First-principles data

compound, case, method, remark, result
RuH2(PF3)4 on Ru(0001), -, rev-vdW-DF2, "an adsorbed state has a lower form, perhaps behind a barrier; some starts fell apart, so it may be short-lived", shortest H–Ru bond length between adsorbate and surface 1.96 Å; longest intra-adsorbate Ru-P bond length 2.29 Å; longest intra-adsorbate F-P bond length 1.58 Å; longest intra-adsorbate Ru-H bond length 1.77 Å
atomic H adsorbed on Al-terminated RuAl(100) precovered with 13.0 F per nm², 1.07 nm² cell, rev-vdW-DF2, the surface itself rearranges, shortest H–Ru bond length between adsorbate and surface 1.63 Å